DFT results

* Li₂InCl₃ (P-4m2), pressure: 4 GPa: SevenNet-l3i5 (machine-learned potential) mean atomic volume 20.8 Å³/atom